First-principles data

Calculations on a hydrogen–scandium defect pair (H<sub>i</sub>–Sc<sub>Hf</sub>) in baddeleyite-type HfO<sub>2</sub> (overall spin moment 1 μB when the defect charge is -1, 0 μB when it is -2) with HSE06 + one-dimensional multiphonon theory (remark: one charge is never the lowest (negative U); the pair isn't bound at some charges; one vibration describes it poorly; from an extrapolated curve; such values missed their lab check badly, and real capture can be far faster) yield a direct multiphonon capture cross-section at 300 K (electron capture at charge -1) of 4.5e-19 cm², a direct multiphonon capture cross-section at 150 K (electron capture at charge -1) of 1.1e-21 cm², a direct multiphonon capture cross-section at 450 K (electron capture at charge -1) of 8.7e-18 cm², a direct multiphonon capture coefficient at 300 K (electron capture at charge -1) of 4.2e-12 cm³/s and an activation energy of the capture cross-section near 300 K (electron capture at charge -1) of 0.21 eV.